Computed values

PBEsol on HSE06 geometries run on monoclinic hafnium oxide, W_{Hf}–V_{Hf} pair, spin-1/2 center with charge -1 and roughly C1 symmetry (remark: this charge is never the stable one) finished: net unpaired spin on all hafnium atoms combined = -0.02 electrons, net unpaired spin on all oxygen atoms combined = 1.02 electrons, net unpaired spin on all tungsten atoms combined = 0.00 electrons